DFT results

r²SCAN predicts that LiMgPO4 (lithium magnesium phosphate) (R3) has a crystallographic density Dx of 2.55 g/cc, a signed distance to the hull of all other phases (positive above) of 36 meV atom⁻¹ and a cohesive energy per atom of 5.31 eV atom⁻¹.
RPA, on RPBE's structures gives the CoPdSn2Te2(001) surface (P21/c) (sites: 1) a fluorine adsorption energy in the random phase approximation of -0.05 eV.
r²SCAN predicts that BaPbO3 (R-3c) has a formation enthalpy of -1.92 eV atom⁻¹.
HSE06 gives BaBPO5 (P3121) a theoretical Eg^dir of 7.53 eV.
r²SCAN gives K2Ca(HF2)4 (P4/nnc) a mean atomic volume of 12.4 Å³/atom.
r2SCAN+rVV10 gives Ra2PdO3 (Immm) a crystallographic density Dx of 9.04 g/cc and a cohesive energy per atom of 4.83 eV atom⁻¹.
r²SCAN predicts that TaAsO5 (C2) has a high-frequency dielectric constant ε∞ (r2SCAN) of 3.57.
r2SCAN+rVV10 gives BeCdPo2 (I-42d) a net magnetization of 0.00 μB/atom.
r2SCAN+rVV10 predicts that K8HO3 (R-3m) has a formation enthalpy of -0.90 eV atom⁻¹.
r²SCAN predicts that HgZn3Se2S2 (C2) has a mean atomic volume of 22.6 Å³/atom.
r²SCAN predicts that the (10-11) surface of Ni4As3P2 (P-6m2) (no spin) has a surface formation energy of 0.90 J m-2.
r²SCAN predicts that the NbNi2Cu(101) surface (I4/mmm) (nonmagnetic calculation) has a WF of 4.82 eV.